1. amorphous InGaZnO4 (cooled at 270 K/ps), Zn atom (bonded to 4 O at 1.89 to 2.11 Å) (the 3rd highest in coupling of 3 such), defect-free, quenched sample 8: LAK on r²SCAN geometries (remark: such values missed their lab check; a learned potential made the glass) ⁶⁷Zn quadrupole coupling constant (C_Q) -29.5 MHz